formula & symmetry & theory & absorptive part of the interband relative permittivity at 3 eV & absorptive part of the interband relative permittivity at 5 eV \\
\hline
Y2NiPdAl4 & Amm2 & r2SCAN & 11 & 8.0 \\